Computed values

Calculations on GdGa3O6 in Cm, monoclinic (ε_biax = +3.6% in the (001) plane, all other strains zero) with GGA-PBE yield a net spin moment of 0.70 μ_B/atom. With GGA-PBE, we obtain for Zr2Ti3N5 in C2/m (-0.75% biaxial strain in the (001) plane) a cell parameter a of 10.26 Å, a lattice constant b of 3.085 Å, a unit-cell parameter c of 7.658 Å, a D_calc of 6.225 g/cm3, an avg. NN distance r_NN of 2.140 Å and a smallest first-neighbour distance of titanium of 2.105 Å. Calculations on a sheet of SnGeS2Se2 with r²SCAN (remark: doubtful) yield an E_vac − E_CBM of 5.40 eV. With GGA-PBEsol, we obtain for NbSi7C8 in P3m1, trigonal ((0001)-plane biaxial strain: +1.5%) a cell volume per atom of 11.1 Å³/atom. With SevenNet-l3i5+D3(BJ) (machine-learned potential), we obtain for Na3AsSe3 in R3c, rhombohedral a cell volume per atom of 23.9 Å³/atom. With LDA (VWN), we obtain for Sc2Ge2S5 in P-3m1, trigonal a theoretical bandgap energy of 0.95 eV. Calculations on Ge3Si8C3 in Cm, monoclinic with LDA (remark: doubtful: it includes the strain energy of another functional's geometry) yield a ΔE_f of 0.45 eV atom⁻¹. With rVV10, we obtain for SnGe4SeTe4 in R3m, rhombohedral ((0001)-plane biaxial strain: -1.2%) a cell volume per atom of 29.0 Å³/atom. With GFN1-xTB (tight binding), we obtain for Co3NiSi8 in I4/mmm, tetragonal ((001)-plane biaxial strain: +1.5%) a cell volume per atom of 14.0 Å³/atom. With GGA-PBE, we obtain for Cd3ZnS2Se2 in Pm, monoclinic ((001)-plane biaxial strain: +2.4%) an effective mass of electrons of 0.09 m_0. With PBE+D3(BJ), we obtain for zinc silicon nitride in P-6m2, hexagonal a cell volume per atom of 11.8 Å³/atom. Experimentally, unstrained AlN (phase not stated) has a band gap of 6.2 eV (298 K, second group's measurement, ±0.1 eV, optical absorption). With B3LYP, we obtain for layered hexagonal aluminium nitride (uniaxially strained by +2.4% along [0001]) a theoretical bandgap energy of 4.98 eV. With GGA-PBEsol, we obtain for LuV in R-3m, rhombohedral (remark: not the ground state) a D_calc of 9.459 g/cm3, an avg. NN distance r_NN of 2.944 Å, a cell parameter a of 3.142 Å, a unit-cell parameter c of 13.91 Å and an avg. NN distance at the Lu site (12 neighbors) of 3.043 Å. With GGA-PBE, we obtain for SrSnO2S in P4/mmm, tetragonal (under 3 GPa) (remark: doubtful) a D(E) averaged from about 0.2 eV below to about 0.2 eV above E_F of 0.042 states/eV per atom. Calculations on Mg2TiGeO6 in R3, rhombohedral (cell parameters taken from Mg2SnGeO6) with HSE yield a theoretical E_g^dir of 4.695 eV. Calculations on Cs2AuInI6 in P4/mmm, tetragonal with PET-OMAD-S (machine-learned potential) yield a bulk elastic modulus of 24 GPa.